Calculated properties

We ran r²SCAN on a Hf3Rh5 contact to Ge(110) and found that its interfacial energy per unit area (γ_int) is 0.30 J/m².

When I-42d CuAlSe2(101) on I-42d CuBS2(101) is calculated with r2SCAN+rVV10, the work of interfacial separation is 0.73 J/m², the minimum distance across the interface d_min is 2.33 Å and the interface dipole potential step ΔV is 0.54 eV.

We ran r2SCAN with HSE06 band edges on a Hf2Ga contact to BeTe(001) (remark: this method failed its lab check) and found that its φBn is 1.71 eV and its φBp is 0.69 eV.

When amorphous Y1O1.29N0.14 on 4H-SiC is calculated with r2SCAN with hybrid band edges (remark: a learned potential made the glass), the VBM of 4H-SiC relative to Y1O1.29N0.14 is 1.389 eV.

When Pt in place of Co at the interface of CoSi2(001) on Si(001), with half a plane of Co (1.69×10¹⁴ per cm²) is calculated with HSE (remark: the contact is strongly strained; an idealized interface; the same calculation in r2SCAN failed its lab check), the total energy with the impurity replacing Co in the first atomic layer of CoSi2 minus that with it at the main interface site is 0.00 eV and the energy at the Co site in bulk CoSi2 relative to the main interface site is 0.15 eV.

When cubic C(100) covered by Y3TaO7(010) is calculated with r2SCAN+rVV10, the minimum distance across the interface d_min is 1.25 Å.

We ran a dielectric-dependent hybrid with spin–orbit coupling on the interface of LaScO3 with SrSnO3, (001) orientation, at the in-plane lattice constant of LaScO3 (remark: this method failed a lab check: barrier for electrons) and found that its CBM of SrSnO3 relative to LaScO3 is -2.504 eV.

When the Zn(0001)/1L-TiS3 junction is calculated with r2SCAN+rVV10 with HSE06 band edges (remark: this method failed a lab check: a barrier's change between two contacts, against spectra), the φBn is 0.217 eV and the φBp is 0.898 eV.